First-principles data

Ca4Sc3N5 (P-3m1)
functional: r²SCAN
magnetic moment: 0.0 Bohr magnetons per atom

LiCuSb (F-43m)
functional: r²SCAN
magnetic moment: 0.0 Bohr magnetons per atom

NaInO2 (R-3m)
functional: r²SCAN
magnetic moment: 0.0 Bohr magnetons per atom

Ti2PoO6 (C2/c)
functional: r²SCANh
magnetic moment: 0.0 Bohr magnetons per atom

Li2O2 (P-62m)
functional: r²SCAN
magnetic moment: 0.0 Bohr magnetons per atom

NaCa3Ni4H12 (Im-3m)
functional: r²SCAN
remark: the magnetic order is undecided
magnetic moment: 0.0 Bohr magnetons per atom

Ga2AlO4 (R3m)
functional: r²SCAN
magnetic moment: 0.0 Bohr magnetons per atom

Sr5Pd4S (Immm)
functional: r²SCAN
magnetic moment: 0.0 Bohr magnetons per atom

Hf2Pt4InSn (P-3m1)
functional: r²SCAN
magnetic moment: 0.0 Bohr magnetons per atom

YScSi2O4N2 (P-1)
functional: r²SCAN
magnetic moment: 0.0 Bohr magnetons per atom

Ag3Au2Sb (P-62m)
functional: r²SCAN+rVV10
magnetic moment: 0.0 Bohr magnetons per atom

V3B2 (P4/mbm)
functional: r²SCAN
magnetic moment: 0.0 Bohr magnetons per atom